DFT results

PBEsol predicts that the (110) face of MnCoB₄ (manganese cobalt boride) (Pmm2, #25) (d_slab = 7.1 Å) has a density of states within about 0.2 eV of the Fermi energy of 0.426 states/eV per atom.